DFT results

According to LDA on r²SCAN+rVV10 geometries, a t-Hf0.5Zr0.5O2 (001) slab in vacuum (P42/nmc, 4 cation layers) (Miller indices referred to a 3.6 × 3.6 × 5.2 Å cell, alternating Hf and Zr planes, 2 H2O adsorbed per 26 Å² cell on each surface) (remark: not checked against measurements; it may have no barrier to the lower form; only metastable) has an energy relative to the bulk monoclinic (P21/c) phase and free H2O at 0 K of -128.6 meV per cation.
According to PBEsol, interstitial Al in wurtzite GaN (P63mc) (charge +3) has a distance from Al to Ga (the 4th to 6th nearest Ga) of 2.55 Å and a stretching force constant between Al and Ga (the 4th to 6th nearest Ga) of 6.2 eV/Å².
At the HSE06 on r²SCAN geometries level, an O atom (bonded to 3 In and 1 Ga; 3.78 Å from the defect) at interstitial H (charge +1; as a hydroxyl; nearest metals In at 2.5 Å, Ga at 2.6 Å, In at 2.7 Å, In at 2.7 Å and In at 2.8 Å) in amorphous In-Ga-Zn oxide (In:Ga:Zn = 3:1:1) (remark: such values missed their lab check; a learned potential made the glass) shows a quadrupole coupling C_Q of ¹⁷O of -1.33 MHz.
According to r²SCAN+rVV10, a free-standing (001) film of 10 cation layers cut from rutile (P42/mnm) TiO2 (2×2 cell, with 4 H2O taken up on each face per 84 Å² cell) (remark: not checked against measurements) has a change from the bulk in the spacing between cation layers 1 and 2 (counted from the surface, mean of both faces) of -17.5 %, a change from the bulk in the spacing between cation layers 2 and 3 (counted from the surface, mean of both faces) of 16.1 %, a change from the bulk in the spacing between cation layers 3 and 4 (counted from the surface, mean of both faces) of -13.8 %, a change from the bulk in the spacing between cation layers 4 and 5 (counted from the surface, mean of both faces) of 13.4 % and a change from the bulk in the spacing between cation layers 5 and 6 (counted from the surface, mean of both faces) of -12.5 %.
According to harmonic transition-state theory on optB88-vdW//rev-vdW-DF2, the reaction WCp2* + O* → W(Cp)* + cyclo[CH(O)CHCHCHCH]* on W(110) (remark: the same calculation in rev-vdW-DF2 missed its lab check on barriers; the saddle is only one stage's, and another may be higher; DFT didn't follow the whole path) has a log10 of the forward rate constant in s⁻¹ (200 °C, per site at unit coverages) of -11.4, a log10 of the forward rate constant in s⁻¹ (300 °C, per site at unit coverages) of -7.2, a log10 of the forward rate constant in s⁻¹ (400 °C, per site at unit coverages) of -4.3 and a log10 of the backward rate constant in s⁻¹ (300 °C, per site at unit coverages) of 6.9.
At the rev-vdW-DF2 level, CHC-covered Al-terminated θ-CuAl2(001) (slab cell with a surface area of 1.46 nm²) (remark: not checked against measurements; the surface itself rearranges; lies above a mixture of thinner and denser layers in rev-vdW-DF2) shows a mean formation energy per adsorbate (4.1 per nm², against CH4(g) and H2(g)) of 3.35 eV.
According to ωB97M-V/SMD//B3LYP-D4, the aqueous cleavage of the Al-O bond of [Al(OH)3-OSi(OH)3]⁻ (a cluster model of a silicate of Al) by water (hydrolyzed in pure water, 3 more waters included explicitly) (remark: this method missed its lab check; includes the metal's uptake of water; the metal may hold too few waters; forms with a further bridge, which can be much lower, were left out) has a Gibbs energy of the reactant complex relative to the separated reactants (25 °C) of -0.2 kJ/mol, a Gibbs energy of the transition state relative to the separated reactants (Al-O breaks and 2 H transfers, 25 °C) of 72.9 kJ/mol and a Gibbs energy of the product complex relative to the separated reactants (25 °C) of 18.3 kJ/mol.
At the r²SCAN+rVV10 level, polar orthorhombic (Pca21) HfO2 with Al on 12.5% of the cation sites and compensating vacancies on 3.12% of the O sites, with the dopants clustered on neighbouring sites (stress-free, Hf28Al4O62 cell, lowest unconstrained path found for polarization reversal in 32 formula units) shows a volume per cation site (at the transition state) of 33.02 Å³ and a calculated band gap (at the transition state) of 3.9 eV.